First-principles data

formula	space group	system	functional	remark	result
InMg4Pd3	P4/mmm	-	HISS	-	density of states within about 0.4 eV of the Fermi level 0.279 states/eV per atom
AuN3Zr4	P6_3/mmc	neutral Au vacancy, 48-atom cell	DFT (PBEsol)	-	density of states within about 0.4 eV of the Fermi level 0.436 states/eV per atom
MoSnW	I4/mmm	Mn at the Mo position, 1 in 10	DFT (PBEsol)	-	density of states within about 0.4 eV of the Fermi level 0.430 states/eV per atom
C3Nb2Zr2	R-3m	neutral C vacancy (next to 6 Nb), 28-atom cell	DFT (PBEsol)	-	density of states within about 0.4 eV of the Fermi level 0.458 states/eV per atom
Co2Fe2Ga2IrNi	P-4m2	neutral Ni-on-Ga antisite defect, 32-atom cell	DFT (PBEsol)	-	density of states within about 0.4 eV of the Fermi level 0.730 states/eV per atom; spin polarisation near the Fermi level -34.48 %; largest spin moment on one atom 2.807 μB
Al2PdSc4Zn	R-3m	neutral Zn vacancy, 32-atom cell	DFT (r2SCAN)	-	density of states within about 0.4 eV of the Fermi level 0.630 states/eV per atom
AgSi2SrZn	I-4m2	-	DFT (r2SCAN)	-	density of states within about 0.4 eV of the Fermi level 0.216 states/eV per atom
AlNbRu2	Fm-3m	Pd at the Al position, 1 in 8	HSE12	-	density of states within about 0.4 eV of the Fermi level 0.281 states/eV per atom
Nb2Si4TiW	Pmm2	-	HSE12s	-	density of states within about 0.4 eV of the Fermi level 0.368 states/eV per atom
Ir7Si6Ti4	Im-3m	Ta at the Ti position, 1 in 8	DFT (PBEsol)	-	density of states within about 0.4 eV of the Fermi level 0.779 states/eV per atom
Au4CuGa2	Pbam	neutral Au vacancy (13-fold site), 28-atom cell	DFT (PBEsol)	-	density of states within about 0.4 eV of the Fermi level 0.323 states/eV per atom
La4Sn3	I-43d	Ca substituting for La, 6.25% Ca	DFT (r2SCAN)	doubtful	density of states within about 0.4 eV of the Fermi level 0.537 states/eV per atom
C5Cr2Hf2Nb	R3m	neutral Nb-on-Hf antisite defect (site 1 of 2), 40-atom cell	DFT (PBEsol)	doubtful	density of states within about 0.4 eV of the Fermi level 0.448 states/eV per atom; spin polarisation near the Fermi level -4.09 %; largest spin moment on one atom 1.452 μB
A15 AlV3	-	In at the Al position, 25% In	hybrid DFT (HSE06)	-	density of states within about 0.4 eV of the Fermi level 0.901 states/eV per atom
As2FeZr	P4/nmm	neutral As self-interstitial, 32-atom cell	LAK	-	density of states within about 0.4 eV of the Fermi level 0.455 states/eV per atom
S3SeTaW	Cm	-	vdW-DF3-opt1	-	density of states within about 0.4 eV of the Fermi level 0.502 states/eV per atom; shear modulus (Hill average) 36.94 GPa; Young's modulus (Hill average) 90.74 GPa; Poisson's ratio (Hill average) 0.228
Y8Te	P-62m	Lu substituting for Y (12-fold site), 1 in 24	r2SCAN+rVV10	-	density of states within about 0.4 eV of the Fermi level 1.112 states/eV per atom
Al3Nb2Pd	P6_3/mmc	Ti at the Nb position, 1 in 12	DFT (r2SCAN)	-	density of states within about 0.4 eV of the Fermi level 0.463 states/eV per atom
InIr4Ti3	P4/mmm	-	HSEsol	-	density of states within about 0.4 eV of the Fermi level 0.379 states/eV per atom
Sc5Pt4Sn	P4/mmm	Hf substituting for Sc (site 3 of 3), 1 in 20	DFT (PBEsol)	-	density of states within about 0.4 eV of the Fermi level 0.689 states/eV per atom
uranium trialuminide	Pm-3m	-	DFT (PBEsol)	not the ground state	density of states within about 0.4 eV of the Fermi level 1.577 states/eV per atom; spin polarisation near the Fermi level 45.37 %; largest spin moment on one atom 1.732 μB
Al4N2PAs	P3m1	neutral Li interstitial, 32-atom cell	rev-vdW-DF2	-	density of states within about 0.4 eV of the Fermi level 0.126 states/eV per atom
Ti2PtCuAl2	P-6m2	Mn substituting for Ti, 1 in 16	DFT (PBEsol)	-	density of states within about 0.4 eV of the Fermi level 0.768 states/eV per atom; spin polarisation near the Fermi level -1.23 %; net spin moment of the cell 1.638 μB; largest spin moment on one atom 2.643 μB
In8La2Rh	Cmmm	Hg at the In position (site 1 of 3), 1 in 24	hybrid DFT (HSE06)	-	density of states within about 0.4 eV of the Fermi level 0.336 states/eV per atom